## ZnPb3O4 (space group I4mm, No. 107)
LDA results
mean electron effective mass: 0.48 m_e

## InScO3 (space group P3m1, No. 156), at the lattice parameters of LuScO3
PBEsol results
mean electron effective mass: 0.34 m_e